Simulation summary

crystal & system & theory & surface energy σ [J m-2] \\
\hline
alpha-zirconium monosilicide & (100) slab, 6.9 Å thick film & optB88-vdW & 2.44 \\